1. gaseous Rh(SiH3)(CO)4, name: tetracarbonyl(silyl)rhodium: binary-encounter-Bethe (BEB) theory on G0W0 levels//ωB97X-D3(BJ) (remark: not checked against measurements) peak total electron-impact ionization cross section 21.8 Å², electron energy at the peak of the ionization cross section 84 eV